According to r²SCAN+rVV10, the etch step *HfF4 + HF(g) → *HfF4-F + H (on 1 O), where F is shared with Hf (HF splitting its H-F bond) on amorphous HfO2 with 6.7 F per nm² (at a site where one Hf atom starts bonded to O at 1.96, O at 2.03, O at 2.03, F at 2.16, F at 2.18, F at 2.25, F at 2.43 Å, 1.19 nm² cell) (remark: one patch of a glass that a learned potential made; one site of one small amorphous model; the saddle covers only a later part of the step; the surface is metastable, as it has a lower form) has a Hf-F separation at the saddle point (bond formed in the reaction) of 2.89 Å, a r(F-H) at the TS, bond broken of 1.51 Å and an ω_imag at the TS, lower bound on its absolute value of 80 cm-1.